Relaxed structures from a DFT study of interstitial B at the C core of the basal 30° Shockley partial in SiC (P63mc)

They can include metastable forms and reference structures, such as a clean host or a free molecule. Learned potentials proposed many of the starting structures, and made any amorphous part.

The defect in the dipole's cell (BC448Si448, charge +1), relaxed in r2SCAN:
897
Lattice="19.1785 -20.1684 -0.681 18.2296 20.1684 0.7312 0 0 12.3107" pbc="T T T"
Si 20.819 -2.199 0.136
C 15.421 -0.337 0.066
C 17.27 -17.957 0.19
Si 20.829 -17.329 0.193
C 20.886 -15.441 0.248
C 20.897 -5.353 0.244
Si 19.107 -4.729 0.231
C 19.052 -2.834 0.162
C 24.431 -2.8 0.186
Si 15.504 -2.225 0.188
Si 26.208 -2.137 0.198
Si 11.802 0.249 0.22
C 15.553 -15.435 0.285
Si 19.111 -14.808 0.259
C 19.14 -12.913 0.291
C 24.499 -12.921 0.314
Si 15.585 -12.29 0.324
Si 20.924 -12.287 0.291
C 15.594 -10.406 0.323
C 20.932 -10.397 0.303
Si 17.37 -9.774 0.302
Si 22.713 -9.761 0.324
C 17.364 -7.882 0.284
C 22.706 -7.86 0.318
Si 15.587 -7.266 0.301
Si 20.919 -7.244 0.285
C 15.569 -5.38 0.272
Si 13.792 -4.767 0.312
Si 24.473 -4.695 0.279
C 13.757 -2.875 0.266
C 13.806 -12.905 0.365
C 10.257 -10.393 0.428
C 26.287 -10.401 0.385
Si 12.038 -9.781 0.376
C 12.034 -7.898 0.358
Si 10.253 -7.3 0.413
Si 26.285 -7.209 0.392
C 10.247 -5.43 0.423
C 26.28 -5.299 0.359
Si 28.07 -9.765 0.451
C 28.067 -7.855 0.477
Si 8.477 -4.803 0.51
Si 29.895 -4.698 0.544
Si 10.233 -2.331 0.532
C 31.674 -5.35 0.597
C 8.474 -2.925 0.572
C 29.94 -2.801 0.604
Si 4.984 -2.224 0.645
C 3.212 -2.847 0.659
Si 31.754 -2.192 0.69
C 5.051 -0.327 0.721
C 31.881 -0.297 0.836
Si 3.308 0.315 0.758
Si 8.584 0.265 0.791
Si 35.42 0.321 0.835
Si 30.143 0.344 0.91
C 3.42 2.204 0.869
Si 7.029 2.81 0.949
C 8.808 2.14 1.016
C 30.203 2.242 1.025
Si 33.739 2.845 0.961
C 7.08 4.698 0.998
Si 5.296 5.349 0.965
Si 7.109 7.866 1.041
C 10.214 -0.513 1.07
Si 28.48 2.97 1.143
Si 10.704 5.306 1.123
Si 32.017 5.373 1.07
C 10.691 7.215 1.124
C 28.491 4.826 1.164
Si 26.71 5.418 1.242
C 26.708 7.296 1.233
Si 12.475 7.856 1.206
Si 28.488 7.901 1.174
C 12.465 9.754 1.216
Si 24.926 10.394 1.228
C 24.927 12.277 1.223
Si 12.473 12.924 1.248
C 24.998 2.252 1.316
Si 12.542 2.797 1.35
C 12.504 4.688 1.253
C 23.182 4.752 1.323
Si 16.079 5.349 1.329
Si 21.404 5.371 1.344
C 16.052 7.245 1.284
C 21.383 7.263 1.31
Si 17.828 7.875 1.305
Si 23.153 7.894 1.285
C 17.818 9.764 1.293
C 23.149 9.774 1.266
Si 14.25 10.391 1.262
Si 19.596 10.397 1.292
C 14.254 12.291 1.282
C 19.603 12.291 1.299
Si 17.827 12.914 1.308
Si 23.156 12.903 1.268
C 17.852 14.804 1.338
C 23.17 14.788 1.296
Si 16.08 15.437 1.338
Si 21.405 15.427 1.334
Si 25.074 0.352 1.438
C 14.358 2.189 1.419
C 19.705 2.215 1.43
Si 17.918 2.835 1.429
Si 23.224 2.864 1.373
C 17.865 4.724 1.36
C 16.132 17.333 1.399
Si 17.92 17.963 1.414
C 23.343 -0.298 1.528
Si 19.805 0.32 1.538
C 18.003 19.859 1.49
C 18.052 -0.321 1.58
Si 14.544 0.295 1.588
C 19.929 -17.959 1.718
Si 18.163 -17.328 1.738
C 16.392 -2.846 1.737
C 21.73 -2.823 1.697
Si 18.151 -2.21 1.69
Si 23.502 -2.181 1.691
C 12.85 -0.371 1.674
C 18.214 -15.439 1.793
Si 16.445 -14.805 1.824
Si 21.785 -14.807 1.797
C 21.816 -12.912 1.829
Si 18.251 -12.289 1.835
C 18.26 -10.402 1.841
Si 20.038 -9.767 1.839
C 14.707 -7.897 1.848
C 20.031 -7.872 1.826
Si 18.248 -7.254 1.818
C 18.226 -5.366 1.783
C 23.582 -5.334 1.82
Si 16.443 -4.741 1.796
Si 21.783 -4.717 1.777
C 27.207 -2.721 1.817
Si 12.881 -2.267 1.806
C 16.47 -12.913 1.855
Si 12.924 -12.278 1.915
Si 23.604 -12.29 1.851
C 12.929 -10.4 1.908
C 23.609 -10.395 1.87
Si 14.709 -9.781 1.868
Si 25.393 -9.756 1.914
C 25.388 -7.846 1.921
Si 12.933 -7.293 1.885
Si 23.597 -7.229 1.862
C 12.93 -5.424 1.869
Si 11.158 -4.848 1.944
Si 27.191 -4.653 1.904
C 11.171 -3.016 1.948
Si 9.365 -9.779 1.977
C 9.362 -7.899 1.965
Si 7.586 -7.286 2.025
Si 28.966 -7.222 2.034
C 7.587 -5.41 2.048
C 28.976 -5.317 2.051
Si 5.824 -4.762 2.105
Si 7.595 -2.259 2.119
Si 29.052 -2.159 2.144
Si 32.581 -4.722 2.16
C 5.837 -2.872 2.163
C 32.633 -2.825 2.228
Si 2.341 -2.211 2.213
C 7.596 -0.363 2.212
Si 34.431 -2.201 2.266
C 2.416 -0.314 2.286
Si 0.661 0.319 2.312
Si 5.909 0.304 2.285
Si 27.636 0.549 2.348
C 34.523 -0.306 2.364
Si 32.763 0.329 2.402
C 6.093 2.188 2.446
Si 4.323 2.836 2.43
C 29.275 -0.293 2.455
C 32.846 2.219 2.496
C 4.385 4.723 2.487
Si 9.803 2.746 2.612
Si 31.092 2.86 2.566
C 9.797 4.656 2.626
C 31.126 4.749 2.615
Si 8.002 5.317 2.558
C 8.008 7.225 2.585
C 27.62 2.368 2.706
Si 29.37 5.416 2.695
C 29.377 7.294 2.704
Si 9.793 7.856 2.652
C 9.787 9.758 2.679
Si 11.57 10.395 2.746
C 10.24 -0.519 2.824
Si 25.852 2.916 2.826
C 25.827 4.79 2.799
Si 13.398 5.33 2.802
Si 24.054 5.395 2.846
C 13.375 7.23 2.761
C 24.043 7.281 2.822
Si 15.155 7.866 2.811
Si 20.493 7.882 2.847
Si 25.818 7.9 2.778
C 15.144 9.759 2.807
C 20.485 9.769 2.83
C 25.815 9.775 2.759
Si 16.926 10.393 2.829
Si 22.261 10.399 2.81
C 11.57 12.301 2.772
C 16.932 12.29 2.842
C 22.267 12.289 2.811
Si 15.153 12.915 2.831
Si 20.494 12.911 2.839
C 11.638 2.154 2.878
C 22.356 2.229 2.931
C 15.191 4.713 2.871
C 20.527 4.735 2.895
Si 18.746 5.36 2.891
C 18.72 7.254 2.851
C 15.179 14.807 2.862
C 20.515 14.799 2.869
Si 18.746 15.434 2.887
C 18.793 17.329 2.944
C 26.054 -0.247 2.992
Si 22.447 0.335 3.048
C 17.037 2.205 2.98
Si 15.241 2.824 2.953
Si 20.577 2.847 2.954
C 20.7 -0.312 3.095
Si 11.872 0.265 3.117
Si 17.154 0.311 3.109
C 19.051 -2.835 3.242
Si 20.816 -2.199 3.215
C 15.406 -0.332 3.162
C 17.27 -17.957 3.269
Si 20.826 -17.328 3.271
C 20.884 -15.44 3.326
Si 19.109 -14.807 3.337
C 20.896 -5.354 3.323
Si 19.106 -4.73 3.31
C 24.448 -2.787 3.263
Si 15.5 -2.222 3.272
Si 26.237 -2.118 3.282
C 15.553 -15.435 3.363
C 13.807 -12.905 3.443
C 19.14 -12.913 3.369
C 24.501 -12.924 3.391
Si 15.585 -12.29 3.403
Si 20.923 -12.287 3.369
C 15.594 -10.405 3.404
C 20.932 -10.397 3.381
Si 17.37 -9.773 3.381
Si 22.713 -9.761 3.402
C 12.034 -7.896 3.436
C 17.364 -7.881 3.363
C 22.705 -7.861 3.396
Si 15.586 -7.265 3.378
Si 20.918 -7.244 3.363
C 15.566 -5.378 3.351
C 26.283 -5.299 3.435
Si 13.789 -4.763 3.389
Si 24.479 -4.689 3.357
C 13.751 -2.869 3.352
Si 10.251 -2.328 3.409
C 10.257 -10.392 3.507
C 26.288 -10.401 3.462
Si 12.037 -9.779 3.455
Si 28.071 -9.765 3.528
Si 10.253 -7.296 3.495
Si 26.285 -7.209 3.469
C 10.248 -5.424 3.497
C 28.067 -7.854 3.555
Si 8.479 -4.795 3.571
Si 29.894 -4.699 3.626
C 8.484 -2.911 3.608
Si 8.65 0.249 3.634
C 31.673 -5.35 3.675
C 3.209 -2.848 3.739
C 29.937 -2.803 3.694
Si 4.978 -2.226 3.718
Si 31.749 -2.187 3.775
C 5.029 -0.329 3.802
Si 3.295 0.316 3.842
C 31.862 -0.294 3.933
Si 35.422 0.321 3.915
C 3.415 2.205 3.947
Si 30.103 0.352 4.006
Si 7.042 2.794 4.009
Si 33.739 2.845 4.039
Si 5.299 5.344 4.04
C 8.844 2.111 4.065
C 30.206 2.24 4.11
C 7.089 4.688 4.071
Si 32.018 5.373 4.148
Si 7.11 7.867 4.117
Si 28.475 2.926 4.23
C 28.487 4.802 4.246
Si 10.704 5.31 4.195
C 10.691 7.218 4.2
C 12.5 4.688 4.334
Si 26.712 5.413 4.32
C 26.709 7.293 4.31
Si 12.475 7.857 4.284
Si 28.487 7.903 4.251
C 12.465 9.755 4.294
C 23.148 9.774 4.344
Si 14.25 10.391 4.34
Si 24.925 10.394 4.306
C 24.927 12.276 4.301
Si 12.472 12.924 4.326
Si 23.156 12.902 4.346
C 24.998 2.261 4.391
Si 12.534 2.795 4.425
Si 23.224 2.865 4.448
C 17.864 4.725 4.438
C 23.181 4.753 4.401
Si 16.078 5.349 4.407
Si 21.404 5.371 4.421
C 16.052 7.245 4.363
C 21.383 7.264 4.388
Si 17.828 7.875 4.383
Si 23.153 7.894 4.362
C 17.818 9.764 4.371
Si 19.596 10.397 4.371
C 14.254 12.291 4.36
C 19.603 12.291 4.378
Si 17.827 12.913 4.386
C 17.853 14.804 4.417
C 23.169 14.787 4.375
Si 16.08 15.437 4.416
Si 21.404 15.426 4.412
Si 25.113 0.369 4.499
C 14.344 2.189 4.498
C 19.704 2.215 4.509
Si 17.917 2.836 4.508
C 16.133 17.333 4.477
Si 17.92 17.963 4.494
C 23.362 -0.289 4.589
Si 19.803 0.32 4.618
C 18.005 19.859 4.574
C 12.691 -0.353 4.745
C 18.052 -0.322 4.661
Si 14.467 0.297 4.668
C 19.932 -17.96 4.798
Si 18.165 -17.329 4.817
C 16.39 -2.846 4.816
C 21.733 -2.82 4.773
Si 18.149 -2.211 4.769
Si 23.506 -2.174 4.764
C 18.216 -15.44 4.871
Si 16.445 -14.806 4.903
Si 21.788 -14.811 4.873
C 16.471 -12.914 4.934
C 21.818 -12.914 4.906
Si 18.251 -12.29 4.913
Si 23.604 -12.289 4.927
C 18.26 -10.402 4.919
C 23.61 -10.394 4.947
Si 14.704 -9.774 4.946
Si 20.038 -9.767 4.917
C 14.697 -7.884 4.926
C 20.03 -7.872 4.904
Si 18.248 -7.253 4.896
Si 23.598 -7.229 4.938
C 12.901 -5.388 4.945
C 18.225 -5.365 4.861
C 23.583 -5.334 4.895
Si 16.442 -4.74 4.874
Si 21.784 -4.716 4.854
C 27.198 -2.731 4.898
Si 12.841 -2.24 4.875
Si 12.925 -12.277 4.992
C 12.928 -10.398 4.986
Si 25.393 -9.756 4.991
C 9.363 -7.899 5.043
C 25.388 -7.846 4.998
Si 12.918 -7.274 4.961
Si 11.126 -4.78 5.01
Si 27.189 -4.657 4.983
C 11.088 -2.867 4.998
Si 9.365 -9.778 5.055
Si 7.588 -7.285 5.099
Si 28.965 -7.224 5.112
C 7.593 -5.406 5.118
C 28.973 -5.321 5.13
Si 5.831 -4.76 5.177
Si 32.583 -4.724 5.237
C 5.86 -2.865 5.229
Si 7.633 -2.271 5.167
Si 29.023 -2.148 5.223
C 7.701 -0.371 5.17
C 32.638 -2.828 5.304
Si 2.347 -2.211 5.293
Si 34.434 -2.202 5.343
Si 5.958 0.297 5.31
C 2.429 -0.314 5.378
C 34.53 -0.307 5.441
Si 0.668 0.318 5.398
C 29.162 -0.263 5.516
Si 32.775 0.33 5.471
C 6.111 2.181 5.511
Si 4.331 2.83 5.501
C 32.85 2.22 5.573
Si 31.097 2.862 5.641
C 4.39 4.718 5.562
Si 8 5.321 5.631
Si 9.799 2.761 5.674
C 9.795 4.662 5.696
C 31.127 4.751 5.692
C 8.007 7.227 5.661
Si 9.793 7.854 5.73
C 27.591 2.372 5.779
Si 29.372 5.419 5.765
C 13.374 7.23 5.839
C 29.378 7.296 5.779
C 9.787 9.757 5.758
C 25.815 9.776 5.837
Si 11.57 10.394 5.824
Si 25.837 2.927 5.901
C 15.188 4.711 5.948
C 25.822 4.797 5.879
Si 13.396 5.33 5.879
Si 24.051 5.399 5.924
C 18.721 7.254 5.929
C 24.042 7.283 5.899
Si 15.155 7.866 5.889
Si 20.494 7.882 5.925
Si 25.817 7.9 5.855
C 15.144 9.758 5.885
C 20.486 9.769 5.908
Si 16.926 10.393 5.907
Si 22.262 10.399 5.888
C 11.57 12.3 5.85
C 16.932 12.29 5.92
C 22.267 12.289 5.89
Si 15.153 12.915 5.909
Si 20.494 12.912 5.917
C 15.18 14.806 5.94
C 20.517 14.801 5.948
C 25.948 -0.285 6.047
C 11.614 2.149 5.965
C 22.359 2.229 6.009
Si 15.237 2.822 6.031
Si 20.578 2.846 6.032
C 20.527 4.735 5.973
Si 18.746 5.359 5.969
Si 18.748 15.434 5.966
C 18.796 17.33 6.024
Si 22.457 0.335 6.117
Si 27.59 0.553 6.142
C 17.032 2.204 6.057
C 15.383 -0.334 6.22
C 20.706 -0.312 6.171
Si 17.14 0.309 6.175
C 17.271 -17.958 6.348
Si 20.837 -17.334 6.348
C 19.051 -2.834 6.32
C 24.432 -2.8 6.342
Si 15.486 -2.223 6.342
Si 20.818 -2.199 6.292
Si 11.811 0.269 6.291
C 15.553 -15.435 6.442
C 20.89 -15.445 6.403
Si 19.113 -14.81 6.415
C 19.142 -12.915 6.446
Si 20.925 -12.289 6.447
C 17.361 -7.879 6.44
Si 20.918 -7.243 6.441
C 15.559 -5.375 6.427
C 20.896 -5.353 6.4
Si 19.106 -4.729 6.388
Si 24.473 -4.695 6.435
C 13.729 -2.863 6.417
Si 26.209 -2.137 6.353
C 13.806 -12.904 6.521
C 24.498 -12.921 6.469
Si 15.585 -12.289 6.48
C 15.592 -10.404 6.48
C 20.932 -10.398 6.459
C 26.287 -10.402 6.54
Si 12.037 -9.776 6.531
Si 17.369 -9.772 6.458
Si 22.713 -9.761 6.479
C 12.033 -7.891 6.513
C 22.706 -7.86 6.474
Si 15.582 -7.261 6.455
Si 26.285 -7.21 6.548
C 26.281 -5.299 6.515
Si 13.781 -4.756 6.464
C 10.258 -10.391 6.585
Si 28.07 -9.765 6.607
C 28.067 -7.855 6.633
Si 10.256 -7.286 6.566
C 10.251 -5.406 6.57
Si 8.475 -4.803 6.649
Si 10.225 -2.339 6.582
Si 8.548 0.367 6.622
Si 29.895 -4.698 6.699
C 8.47 -2.922 6.691
C 31.673 -5.351 6.752
C 3.229 -2.843 6.815
C 29.94 -2.802 6.759
Si 5.007 -2.226 6.791
Si 31.753 -2.192 6.845
C 10.159 -0.463 6.752
C 5.127 -0.329 6.88
Si 3.345 0.311 6.921
C 31.88 -0.297 6.992
Si 35.421 0.32 6.995
C 3.436 2.199 7.025
Si 30.142 0.344 7.066
C 8.802 2.164 7.118
Si 7.028 2.828 7.081
Si 33.739 2.845 7.117
C 7.079 4.706 7.147
Si 5.295 5.351 7.117
C 30.203 2.242 7.181
Si 32.017 5.373 7.226
Si 7.109 7.865 7.195
Si 28.48 2.97 7.298
C 28.491 4.826 7.319
Si 10.7 5.301 7.275
C 10.689 7.212 7.279
Si 28.488 7.902 7.329
C 12.498 4.686 7.411
Si 26.71 5.419 7.397
C 16.051 7.244 7.44
C 26.709 7.297 7.388
Si 12.473 7.854 7.362
Si 23.154 7.894 7.441
C 12.464 9.753 7.372
C 17.817 9.764 7.448
C 23.15 9.776 7.422
Si 14.249 10.39 7.417
Si 19.596 10.397 7.448
Si 24.927 10.396 7.383
C 14.253 12.29 7.437
C 24.93 12.281 7.378
Si 12.472 12.924 7.404
Si 23.158 12.904 7.424
C 24.998 2.252 7.472
Si 12.534 2.794 7.507
Si 23.224 2.864 7.528
C 17.863 4.723 7.516
C 23.182 4.752 7.479
Si 16.076 5.347 7.485
Si 21.405 5.371 7.499
C 21.384 7.264 7.466
Si 17.828 7.875 7.461
C 19.603 12.291 7.456
Si 17.827 12.914 7.464
C 17.853 14.804 7.495
C 23.177 14.792 7.452
Si 16.08 15.437 7.494
Si 21.41 15.429 7.489
Si 25.074 0.352 7.593
C 14.346 2.187 7.577
C 19.701 2.214 7.585
Si 17.914 2.834 7.585
C 16.134 17.333 7.556
Si 17.922 17.963 7.573
C 18.039 -0.322 7.733
C 23.343 -0.298 7.683
Si 14.498 0.293 7.75
Si 19.798 0.319 7.692
C 18.005 19.858 7.655
Si 18.142 -2.21 7.844
Si 23.502 -2.182 7.846
C 12.768 -0.361 7.833
C 19.938 -17.962 7.874
Si 18.169 -17.331 7.894
C 18.218 -15.441 7.948
C 18.221 -5.364 7.937
Si 21.783 -4.718 7.932
C 16.379 -2.843 7.891
C 21.731 -2.823 7.852
Si 16.447 -14.806 7.979
Si 21.791 -14.815 7.952
C 16.472 -12.913 8.01
C 21.819 -12.917 7.984
Si 18.252 -12.29 7.99
Si 23.604 -12.289 8.006
C 18.26 -10.402 7.996
C 23.609 -10.395 8.025
Si 14.705 -9.776 8.023
Si 20.038 -9.767 7.994
C 14.7 -7.888 8.004
C 20.029 -7.871 7.981
Si 12.925 -7.279 8.04
Si 18.246 -7.253 7.973
Si 23.597 -7.229 8.017
C 12.913 -5.401 8.025
C 23.582 -5.334 7.976
Si 16.436 -4.739 7.951
C 27.207 -2.721 7.972
Si 12.851 -2.251 7.963
Si 12.924 -12.276 8.07
C 12.928 -10.397 8.063
Si 9.367 -9.773 8.132
Si 25.393 -9.757 8.069
C 9.367 -7.889 8.119
C 25.388 -7.847 8.076
Si 11.141 -4.806 8.099
Si 27.191 -4.654 8.06
C 11.115 -2.939 8.106
Si 7.59 -7.283 8.179
Si 28.966 -7.223 8.19
C 7.596 -5.403 8.203
C 28.976 -5.318 8.207
B 9.611 -0.454 8.187
Si 5.834 -4.763 8.26
Si 32.581 -4.722 8.315
C 5.866 -2.858 8.317
Si 7.642 -2.31 8.266
Si 29.052 -2.159 8.3
C 7.878 -0.362 8.331
C 32.632 -2.825 8.383
Si 2.357 -2.21 8.369
Si 34.43 -2.202 8.421
C 2.449 -0.315 8.445
Si 6.029 0.301 8.427
C 34.52 -0.307 8.52
Si 0.679 0.317 8.469
Si 27.635 0.549 8.504
C 29.274 -0.294 8.61
Si 32.761 0.329 8.557
C 6.14 2.177 8.596
Si 4.344 2.822 8.584
C 4.397 4.712 8.641
C 32.845 2.219 8.651
Si 31.092 2.86 8.722
Si 7.998 5.317 8.713
C 8.007 7.224 8.74
Si 9.795 2.739 8.774
C 9.79 4.645 8.779
C 31.126 4.749 8.77
Si 9.792 7.853 8.809
C 9.787 9.755 8.835
C 27.62 2.368 8.861
Si 29.37 5.417 8.85
C 13.373 7.228 8.918
C 29.377 7.295 8.86
Si 25.819 7.902 8.933
C 25.817 9.779 8.915
Si 11.569 10.394 8.901
C 11.569 12.3 8.928
C 11.622 2.141 9.044
Si 25.852 2.917 8.981
C 15.188 4.71 9.027
C 20.527 4.735 9.049
C 25.828 4.79 8.954
Si 13.394 5.327 8.959
Si 18.746 5.36 9.046
Si 24.055 5.396 9.001
C 18.721 7.254 9.006
C 24.044 7.282 8.977
Si 15.154 7.865 8.967
Si 20.494 7.883 9.002
C 15.143 9.757 8.962
C 20.486 9.77 8.985
Si 16.925 10.393 8.985
Si 22.262 10.4 8.965
C 16.931 12.29 8.998
C 22.269 12.291 8.966
Si 15.152 12.915 8.986
Si 20.495 12.913 8.994
C 15.178 14.807 9.017
C 20.52 14.803 9.024
Si 18.75 15.435 9.042
C 26.054 -0.247 9.147
C 17.032 2.204 9.136
C 22.356 2.229 9.086
Si 15.235 2.821 9.111
Si 20.577 2.846 9.108
C 18.803 17.331 9.1
C 20.699 -0.312 9.246
Si 22.446 0.334 9.201
C 15.384 -0.333 9.317
Si 17.142 0.309 9.262
C 17.272 -17.958 9.422
Si 20.838 -17.335 9.425
C 19.049 -2.835 9.393
C 24.448 -2.787 9.418
Si 15.487 -2.222 9.427
Si 20.815 -2.2 9.368
Si 26.237 -2.117 9.437
Si 11.879 0.263 9.361
C 15.554 -15.435 9.518
C 20.891 -15.445 9.481
Si 19.114 -14.81 9.492
C 19.142 -12.915 9.524
C 24.5 -12.924 9.547
Si 20.925 -12.289 9.524
C 20.932 -10.399 9.535
Si 17.369 -9.773 9.536
C 17.361 -7.879 9.518
Si 15.582 -7.262 9.534
Si 20.918 -7.244 9.518
C 15.56 -5.375 9.506
C 20.896 -5.354 9.477
Si 13.781 -4.757 9.547
Si 19.105 -4.73 9.464
Si 24.479 -4.689 9.512
C 13.73 -2.862 9.508
C 10.215 -0.497 9.55
C 13.807 -12.905 9.597
Si 15.585 -12.289 9.558
C 15.593 -10.404 9.558
C 26.287 -10.402 9.617
Si 12.037 -9.776 9.61
Si 22.713 -9.761 9.557
C 12.034 -7.892 9.591
C 22.705 -7.862 9.551
Si 26.285 -7.21 9.624
C 26.283 -5.299 9.591
C 10.257 -10.39 9.661
Si 28.071 -9.765 9.684
C 28.067 -7.855 9.71
Si 10.256 -7.287 9.651
C 10.253 -5.406 9.661
Si 8.477 -4.802 9.742
Si 10.248 -2.367 9.689
C 31.672 -5.351 9.83
Si 29.893 -4.7 9.782
C 8.48 -2.917 9.795
C 29.936 -2.803 9.849
C 3.23 -2.842 9.894
Si 5.009 -2.226 9.881
Si 31.748 -2.187 9.93
C 5.134 -0.328 9.952
Si 3.349 0.311 9.992
C 31.86 -0.294 10.088
Si 8.65 0.303 10.082
Si 35.423 0.32 10.067
C 3.437 2.198 10.102
Si 30.102 0.352 10.161
Si 7.04 2.81 10.183
Si 33.74 2.845 10.193
C 7.086 4.695 10.23
Si 5.298 5.346 10.198
C 8.834 2.147 10.255
C 30.205 2.24 10.265
Si 32.019 5.373 10.302
Si 7.11 7.865 10.274
Si 28.474 2.926 10.385
C 28.486 4.802 10.401
Si 10.699 5.298 10.358
C 10.689 7.21 10.356
Si 12.473 7.854 10.439
Si 28.488 7.904 10.406
C 12.464 9.753 10.449
C 24.998 2.261 10.546
C 12.496 4.682 10.492
Si 26.712 5.413 10.475
C 16.052 7.245 10.517
C 21.384 7.264 10.543
C 26.71 7.294 10.465
Si 17.829 7.875 10.538
Si 23.154 7.894 10.517
C 17.818 9.764 10.526
C 23.15 9.775 10.498
Si 14.249 10.39 10.495
Si 19.596 10.397 10.525
Si 24.926 10.396 10.461
C 14.253 12.29 10.515
C 19.603 12.292 10.532
C 24.929 12.28 10.456
Si 12.472 12.923 10.481
Si 17.827 12.914 10.541
Si 23.158 12.905 10.502
C 23.177 14.793 10.531
Si 12.525 2.788 10.594
Si 23.224 2.865 10.603
C 17.865 4.725 10.592
C 23.182 4.753 10.555
Si 16.078 5.349 10.561
Si 21.405 5.372 10.576
C 17.853 14.804 10.571
Si 16.081 15.437 10.571
Si 21.411 15.43 10.568
C 16.135 17.333 10.631
Si 17.923 17.963 10.647
C 23.361 -0.289 10.743
Si 25.112 0.369 10.654
C 14.341 2.187 10.66
C 19.705 2.215 10.663
Si 17.918 2.836 10.661
C 18.007 19.858 10.723
C 18.055 -0.323 10.809
Si 19.804 0.319 10.769
C 19.934 -17.961 10.95
C 21.733 -2.82 10.926
Si 18.15 -2.211 10.92
Si 23.505 -2.174 10.918
Si 14.48 0.295 10.851
Si 18.166 -17.33 10.97
C 18.216 -15.441 11.026
Si 21.788 -14.811 11.031
C 18.225 -5.366 11.015
C 23.582 -5.334 11.05
Si 16.442 -4.741 11.027
Si 21.784 -4.716 11.008
C 16.391 -2.848 10.966
C 12.718 -0.359 10.959
Si 16.446 -14.807 11.057
C 16.471 -12.914 11.088
C 21.818 -12.915 11.062
Si 12.925 -12.277 11.147
Si 18.251 -12.29 11.067
Si 23.604 -12.29 11.084
C 12.929 -10.399 11.14
C 18.26 -10.403 11.073
C 23.609 -10.395 11.102
Si 14.705 -9.776 11.101
Si 20.038 -9.768 11.071
Si 25.393 -9.757 11.147
C 14.699 -7.886 11.082
C 20.031 -7.872 11.058
Si 12.92 -7.277 11.12
Si 18.248 -7.254 11.051
Si 23.598 -7.229 11.093
C 12.905 -5.393 11.106
Si 27.189 -4.657 11.138
C 27.198 -2.731 11.053
Si 12.85 -2.245 11.059
Si 9.365 -9.779 11.208
C 9.363 -7.9 11.195
C 25.388 -7.846 11.153
Si 11.131 -4.79 11.197
C 11.1 -2.885 11.232
Si 7.588 -7.286 11.258
Si 28.965 -7.224 11.267
C 7.594 -5.408 11.284
C 28.973 -5.321 11.285
Si 5.833 -4.759 11.342
Si 32.583 -4.724 11.391
C 5.865 -2.863 11.402
Si 7.64 -2.269 11.374
Si 2.349 -2.21 11.444
Si 29.022 -2.148 11.379
C 32.638 -2.828 11.458
Si 34.434 -2.202 11.497
C 7.736 -0.37 11.508
C 2.435 -0.314 11.511
Si 0.671 0.318 11.54
Si 5.983 0.298 11.538
C 34.529 -0.307 11.593
Si 32.774 0.33 11.625
C 29.162 -0.263 11.671
C 6.114 2.183 11.682
C 32.85 2.22 11.728
Si 4.335 2.829 11.665
C 4.391 4.718 11.72
Si 31.096 2.862 11.796
C 31.127 4.751 11.847
Si 7.999 5.318 11.796
C 8.007 7.225 11.818
C 27.591 2.372 11.934
Si 9.789 2.748 11.878
C 9.792 4.654 11.866
Si 29.372 5.419 11.919
C 29.378 7.296 11.934
Si 9.793 7.853 11.886
C 9.787 9.756 11.913
C 25.822 4.797 12.033
Si 13.398 5.331 12.034
C 13.375 7.23 11.994
Si 15.155 7.866 12.044
Si 25.817 7.9 12.01
C 15.144 9.758 12.04
C 25.815 9.776 11.992
Si 11.57 10.394 11.979
Si 22.262 10.399 12.042
C 11.569 12.3 12.005
C 22.268 12.29 12.043
C 11.605 2.133 12.133
Si 25.837 2.927 12.056
C 15.191 4.713 12.102
C 20.528 4.735 12.127
Si 18.747 5.36 12.124
Si 24.051 5.398 12.079
C 18.721 7.254 12.084
C 24.041 7.283 12.055
Si 20.494 7.883 12.08
C 20.486 9.769 12.063
Si 16.926 10.393 12.062
C 16.932 12.29 12.075
Si 15.153 12.914 12.063
Si 20.494 12.912 12.071
C 15.179 14.806 12.094
C 20.517 14.801 12.1
Si 18.748 15.435 12.119
C 25.947 -0.285 12.202
C 17.039 2.205 12.211
C 22.36 2.229 12.164
Si 15.242 2.825 12.186
Si 20.579 2.846 12.186
C 18.797 17.33 12.175
C 20.707 -0.311 12.324
Si 17.161 0.31 12.329
Si 22.458 0.335 12.271
Si 27.59 0.553 12.297
